Calculated properties

1. Ti3Fe5 (space group Im-3m), -3% biaxial strain in the (001) plane: DFT (PBEsol) mean atomic volume 11.7 Å³/atom